DFT results

crystal; symmetry; theory; result; experiment
Sb3 Si1 Zr2; #115; r²SCAN; "density 7.18 g/cm³; states at Fermi level 0.27 per eV per atom"; -
K2GeI4; Pba2; PBE; "density 3.50 g/cm³; energy above competing phases 20 meV/atom; cohesive energy 2.52 eV/atom"; -
H3 Ta1 Ti1; #65; r²SCAN; "density 9.07 g/cm³; energy above competing phases 74 meV/atom; cohesive energy 4.27 eV/atom; states at Fermi level 0.19 per eV per atom"; -
Cs1 I5 Pt1; #12; r²SCAN+rVV10; "density 5.89 g/cm³; energy above competing phases 31 meV/atom; cohesive energy 2.68 eV/atom"; -
Mo1 Na1 O6 V1; #143; r²SCAN; "density 3.95 g/cm³; cohesive energy 5.44 eV/atom"; -
RbNa2Au3Bi2; R-3m; r²SCAN+rVV10; "density 8.62 g/cm³; energy above competing phases 12 meV/atom; cohesive energy 2.81 eV/atom"; -
Ag1 Li1 Se1; #129; r²SCAN; "density 5.47 g/cm³; energy above competing phases 18 meV/atom; cohesive energy 3.09 eV/atom"; -
Ag1 Li2 Sb1; #216; r²SCAN+rVV10; "density 5.67 g/cm³; energy above competing phases 2 meV/atom; cohesive energy 2.79 eV/atom"; -
Fe1 La1 O4; #141; r²SCAN+U; "density 4.76 g/cm³; energy above competing phases 203 meV/atom"; -
Ag1 Se1 Tl1; #129; r²SCAN+rVV10; "density 8.67 g/cm³; energy above competing phases 5 meV/atom; cohesive energy 3.04 eV/atom"; Ag1 Se1 Tl1 (TiNiSi type, Pnma): density 8.93 g/cm³ (X-ray diffraction)
S3 Sb2; #62; r²SCAN+rVV10; "density 4.56 g/cm³; energy above competing phases 9 meV/atom; cohesive energy 3.27 eV/atom"; S3 Sb2 (orthorhombic, Pnma): density 4.64 g/cm³
F1 Li3 Mn1 O3; #47; r²SCAN+U; density 3.73 g/cm³; -